{"compound": "Mg2TiGeN4", "space_group": "#31", "method": "AM05", "remark": "doubtful: it includes the strain energy of another functional's geometry", "energy of formation [eV per atom]": -1.01}
{"compound": "SrHOI", "space_group": "#186", "system": "(11-20)-oriented surface, 10.5 Å film", "method": "r2SCAN", "ionization potential [eV]": 5.96}